Calculations on BaBAsO₅ in #152 with r²SCAN yield an elastic shear modulus of 44 GPa and an elastic modulus of 113 GPa. Calculations on Cs₂SiB₄O₉ in #5 (start: r²SCAN) with GW (G0W0@r2SCAN) yield a calculated band gap E_g of 8.02 eV. Calculations on Mg₁₆Co₁₅InGe₁₆ in #121 with r²SCAN (remark: the magnetic order is undecided) yield a largest site-resolved magnetic moment of 1.08 μ_B, a saturation magnetization of 0.00 T and a modulus of the electron spin polarization P(E_F) of 0.00 %. Calculations on the (0001) surface of Fe2Co2Ge in R-3m with r²SCAN yield a surface energy γ of 2.15 J/m². With r²SCAN, we obtain for schafarzikite-type NiSb₂O₄ a net magnetization of 0.00 μB/atom. With r²SCAN, we obtain for Au₆CdIn in #38 an E_f of -0.15 eV atom⁻¹. Calculations on a (101̄) slab of Ag₂CdSnSe₄ in #6 with r2SCAN+rVV10 yield a surface energy γ of 0.38 J/m². With the study of a defect (r2SCAN, against HSE06's band edges), we obtain for Fe on Ag's site in Ag3Cu3P2S8 in P1 a defect formation energy E_f (E_F at midgap, most favorable chemical potentials) of 0.95 eV. Calculations on MoHg₈As₇P₈ in #1 with HSE06 yield a calculated band gap E_g of 0.41 eV. Calculations on the (201) surface of Zr6RuO in Pmc21 with r²SCAN yield a surface energy γ of 1.75 J/m². With r2SCAN+D4, we obtain for ZrGeTe in #129 a density of 6.94 g/cc and a total DOS at the Fermi energy of 0.199 per eV per atom. When it is measured, the density is 7.51 g/cm³ (tetragonal, directly measured, not X-ray). With r²SCAN, we obtain for a (111) slab of YSc₃O₆ in #206 a surface energy γ of 1.07 J/m².